Computed values

MGGAC predicts that platinum replacing silver (5-fold site) in Ag2HPO4 (P3_112) (1 in 6) has a total magnetic moment per cell of 0.999 μB and a largest on-site spin moment of 0.457 μB. r2SCAN gives ordered Ba0.75Ca0.25S (Cmmm) (remark: doubtful) a CBM effective mass of 0.45 m₀. r2SCAN gives ordered Cs0.375Na0.625Te (Cm) (remark: doubtful: it includes the strain energy of another functional's geometry) a ΔHf of -0.86 eV atom⁻¹. mBEEF predicts that the (111) surface of CrIr3 (Pm-3m) (6.5 Å film) (remark: doubtful) has a spin polarisation of the electronic states near the Fermi level of 11.20 %. HSE06 predicts that a neutral Cl vacancy (3-fold site) in RbCa2Cl5 (Immm) (32-atom cell) has a calculated widest gap in the density of states around EF of 4.229 eV, a calculated energy of the lowest unoccupied state relative to the highest occupied state of 0.957 eV, a total magnetic moment per cell of 1 μB and a largest on-site spin moment of 0.052 μB. r2SCAN+SOC predicts that TiMoPd (P4/nmm) has a V/N of 15.5 A^3/atom. HSE06 gives lead replacing indium in InAl2C (P6_3/mmc) (1 in 8) an energy of substitution of 0.40 eV. r2SCAN predicts that the neutral tellurium vacancy in Cs2TeI4 (I4/mmm) (28-atom cell, from the pure elements) has a ΔEf of 1.94 eV. vdW-DF3-opt2 gives the (110) facet of ZrPt5Zn4 (P4/mmm) (8.2 Å film) a calculated band-gap energy of 0.00 eV. r2SCAN gives a slab model of the (100) surface of KLiS (about 13 Å thick) a calculated Eg^dir of 3.123 eV. HISS gives a slab model of the (110) surface of Ag3CuAl2 (about 9 Å thick (on the ordered crystal's own axes)) (remark: doubtful) a workfunction of 4.48 eV. PET-OMat-S (machine-learned potential) predicts that Ti3NbSi2 (Fmm2) has a V/N of 15.8 A^3/atom. MACE-MPA-0+D3(BJ) (machine-learned potential) predicts that SrTl2O2 (R-3m) has a frequency of the lowest Γ-point optical mode (negative values denote imaginary frequencies) of 30.72 cm^-1. PET-OMAD-S (machine-learned potential) predicts that Ti2TaGe6 (C222) has a V/N of 15.6 A^3/atom. SevenNet-0 (machine-learned potential) predicts that CaAgCu3Ni (Cm) has a Debye temperature derived from elastic moduli of 294.5 K. r2SCAN gives a neutral Y vacancy in YTaO4 (Pmn21) (24-atom cell, from the pure elements) a ΔEf of 13.31 eV. HSE06 gives the (001) facet of Ca3MgIn (Cmcm) (5.4 Å film) a calculated band-gap energy of 0.00 eV. r2SCAN gives Sc6Sb5Te (C2/m) a V/N of 25.4 A^3/atom. HSE06 predicts that Sr2CaCu2 (P4/mbm) has a D(E) averaged from about 0.4 eV below to about 0.4 eV above EF of 0.545 states/eV per atom. r2SCAN predicts that hafnium replacing yttrium in YRh3Cu2 (P6/mmm) (1 in 6) (remark: doubtful: the cell's symmetry or starting geometry may have kept it from a lower structure) has a cell parameter a of 5.196 Å, a length of lattice vector c of 4.024 Å, an avg. dopant–NN distance (18 neighbors) of 3.149 Å and a change in cell volume per atom of -0.826 %. PBEsol+SOC gives the (100) facet of FeRh2Ge (I4/mmm) (4.0 Å film) a workfunction of 4.73 eV. r2SCAN predicts that SnGe6Si9 (Pm) has a calculated widest gap in the density of states around EF of 0.210 eV and a calculated energy of the lowest unoccupied state relative to the highest occupied state of 0.210 eV. v2-sregTM gives Ho2CF2 (P-3m1) a net magnetic moment μ of 1.60 μB per atom. HSE06 predicts that the (100) facet of Ag2CuInS4 (I-4) (14.0 Å film) has a D(E) averaged from about 0.2 eV below to about 0.2 eV above EF of 0.395 states/eV per atom. r2SCAN predicts that Cu3AuAg6 (C2) has a V/N of 15.7 A^3/atom. r2SCAN+SOC gives the neutral palladium vacancy in Ta2PdC (R-3m) (28-atom cell) a D(E) averaged from about 0.4 eV below to about 0.4 eV above EF of 0.498 states/eV per atom. LDA gives neutral interstitial hydrogen in K2MgCl2I2 (I4/mmm) (35-atom cell) a total magnetic moment per cell of 1 μB. PBEsol predicts that titanium replacing manganese in Mn2Pt9Sn (P4/mmm) (1 in 4) has an energy of substitution of -2.49 eV. PBEsol gives the (100) facet of WMo2Co2 (I4mm) (10.8 Å film) a surface energy of 3.37 J/m². r2SCAN predicts that MgMn2F6 (R-3) has a V/N of 14.9 A^3/atom. PBEsol gives a neutral tungsten-on-germanium antisite in ordered W0.75Mo0.25Ge0.5Si1.5 (C2/m) (36-atom cell, from the pure elements) a ΔEf of 2.87 eV. rVV10 gives iodine replacing tellurium in ordered In0.5Ga0.5S0.5Te0.5 (P-6m2) (1 in 8) (remark: doubtful) an energy of substitution of -0.21 eV.